Calculated properties

| compound | space group | system | theory | result |
|---|---|---|---|---|
| CePt2 | Fd-3m | Co substituting for Pt, 1 in 16 | PET-OMat-S (machine-learned potential) | substitution energy E_sub 1.07 eV |
| TaMo₃S₄Te₄ | Pm, monoclinic | I replacing Te (ITe) (site 3 of 4), 1 in 8 | r2SCAN+rVV10 | substitution energy E_sub -0.44 eV |
| Mg2SnGe2O8 | C2/m | - | DFT-HSE06 | ρ_calc 5.170 g/cm³; avg. NN distance rNN 1.934 Å; cell length a 10.40 Å; unit-cell parameter b 5.756 Å; lattice parameter c 5.056 Å; lattice angle β of the conventional cell 110.8 ° |
| RbKAuSb | Amm2 | Zn substituting for Au, 1 in 8 | DFT-r2SCAN | cell length a 6.818 Å; unit-cell parameter b 10.78 Å; lattice parameter c 7.916 Å; average distance from the dopant site to its 2 nearest neighbors 2.557 Å; change in cell volume per atom 0.633 % |